Simulation summary

Q: What does DFT-r2SCAN give for Y4Ga2O (P2_1/m)?
A: The Ga–neighbour distance averaged over the 8 closest atoms is 3.140 angstrom.

Q: What does DFT-r2SCAN give for FeZn2Al4Ga2 (Amm2)?
A: The Ga–neighbour distance averaged over the 8 closest atoms is 2.731 angstrom.